Q: What does r2SCAN meta-GGA give for Ca5Si2Bi (I4/mcm, no. 140)?
A: The average QTAIM charge of Ca is 1.31 e, the average QTAIM charge of Si is -1.99 e and the average QTAIM charge of Bi is -2.25 e.

Q: What does r2SCAN+U give for Rb3Cr(OH)6 (R-3c, no. 167)?
A: The magnetization M is 0.00 μ_B/atom.

Task: estimate the r2SCAN shifted to the HSE06 gap result for Gd3SbO7 (Cmcm, no. 63).
Answer: long-wavelength refractive index 1.98, clamped-ion dielectric permittivity ε(∞) 3.90, real part of the complex refractive index at 589 nm 2.01, long-wavelength birefringence 0.008, birefringence at 589 nm 0.008 and Abbe value 42

Task: estimate the r2SCAN+U result for Li2NiCo(PO4)2 (P21/m, no. 11).
Answer: volume 10.0 Å³ per atom

Task: estimate the r2SCAN+rVV10 result for Sb2O2(SO4) (P21212, no. 18).
Answer: bulk modulus divided by modulus of rigidity 1.56, longitudinal wave speed cL 3.41 km/s, transverse wave speed cT 2.00 km/s, average acoustic velocity 2.22 km/s, TD 269 K and minimal lattice thermal conductivity (k_min) 0.68 W/(m K)

Q: What does r2SCAN meta-GGA give for La2NiIn (P4/mmm)?
A: The La 5d partial density of states at the Fermi level per eV per La atom is 0.72, the La 4f partial density of states at the Fermi level per eV per La atom is 0.097, the Ni 3d partial density of states at the Fermi level per eV per Ni atom is 0.34, the In 5s partial density of states at the Fermi level per eV per In atom is 0.048 and the In 5p partial density of states at the Fermi level per eV per In atom is 0.45.

Q: What does r2SCAN meta-GGA give for Sc4Ni2RuGa (R-3m, no. 166)?
A: The shear modulus is 52.8 GPa, the Young's modulus of elasticity is 137 GPa, the Poisson coefficient is 0.30, the crystal density is 5.84 g/cc, the modulus of hydrostatic compression is 112 GPa and the universal anisotropy index A^U is 0.18.

Q: What does r2SCAN+rVV10 give for NaLaI4 (P2/m)?
A: The average QTAIM charge of Na is 0.86 e, the average QTAIM charge of La is 1.88 e and the average QTAIM charge of I is -0.69 e.